DFT results

compound & space group & functional & remark & net moment [μB/atom] \\
\hline
cubic rubidium aluminate & Fd-3m & HSE06 & - & 0.00 \\
monoclinic CsAuSe$_{2}$ (cesium gold selenide) & C2/c & r2SCAN+rVV10 & - & 0.00 \\
cubic Li$_{2}$RhGe (lithium rhodium germanide) & Fm-3m & r2SCAN & - & 0.00 \\
hexagonal Ti$_{3}$AuB$_{4}$ (titanium gold boride) & P-6m2 & r2SCAN & the magnetic order is undecided & 0.04 \\
rhombohedral K$_{3}$AcI$_{6}$ (potassium actinium iodide) & R-3 & r2SCAN+rVV10 & - & 0.00 \\
trigonal ZrAl$_{4}$C$_{4}$ (zirconium aluminum carbide) & P-3m1 & r2SCAN+rVV10 & - & 0.00 \\
LiLaPbSi & Cmcm & r2SCAN & - & 0.00 \\
Hf3CS2 & R-3m & r2SCAN & - & 0.00 \\
RbBr2Cl & Pmc21 & r2SCAN+rVV10 & - & 0.00 \\
tetragonal Mg-Pd-Pb compound Mg$_{2}$Pd$_{5}$Pb & P4/mmm & r2SCAN & - & 0.00 \\
rhombohedral Sc$_{3}$Be$_{2}$Si$_{2}$As & R-3m & r2SCAN+rVV10 & - & 0.00 \\
rhombohedral BaPb$_{2}$Bi$_{2}$Sb$_{2}$ (barium lead bismuth antimonide) & R-3m & r2SCAN+rVV10 & - & 0.00 \\
rhombohedral PbTa$_{2}$Se$_{4}$ (lead tantalum selenide) & R3m & r2SCAN & the magnetic order is undecided & 0.06 \\
orthorhombic lithium tungsten oxide & Pnma & r2SCAN & - & 0.00 \\
cubic zirconium monophosphide & Fm-3m & PBE & - & 0.00 \\
YTh3 & R-3m & r2SCAN & - & 0.00 \\
hexagonal titanium arsenide & P6$_{3}$/mmc & r2SCAN & - & 0.00 \\
triclinic Bi(BF$_{4}$)F$_{2}$ & P-1 & r2SCAN+rVV10 & - & 0.00 \\
orthorhombic strontium bromide & Pnnm & r2SCAN+rVV10 & - & 0.00 \\
orthorhombic RbAg$_{2}$VS$_{4}$ (rubidium silver vanadium sulfide) & Ama2 & r2SCAN+rVV10 & - & 0.00 \\
orthorhombic KMgRhF$_{6}$ (potassium magnesium rhodium fluoride) & Pna2$_{1}$ & rev-vdW-DF2 & - & 0.00 \\
rhombohedral Mg$_{2}$PI & R-3m & r2SCAN+rVV10 & - & 0.00 \\
monoclinic BaHAsO$_{3}$ & P2$_{1}$/m & r2SCAN & - & 0.00 \\
orthorhombic bismuth metasilicate & Cmcm & r2SCAN & - & 0.00 \\
Si6IBr2 & C2/m & r2SCAN+D4 & - & 0.00 \\
tetragonal Cs$_{2}$ZrO$_{2}$F$_{2}$ & I4/mmm & r2SCAN+rVV10 & - & 0.00 \\
CsH & I41md & r2SCAN & - & 0.00 \\
rhombohedral AgZn$_{4}$Te$_{4}$Br & R3m & r2SCAN+rVV10 & - & 0.00 \\
monoclinic LaThO$_{2}$(IO$_{4}$) & Pc & r2SCAN+D4 & - & 0.00 \\
trigonal Ba$_{3}$SeS$_{2}$ & P-3m1 & r2SCAN & - & 0.00 \\
orthorhombic BaMgH$_{4}$ (barium magnesium hydride) & Cmcm & r2SCAN+rVV10 & - & 0.00 \\
tetragonal MgRu$_{2}$P$_{2}$ (magnesium ruthenium phosphide) & I4/mmm & r2SCAN & - & 0.00 \\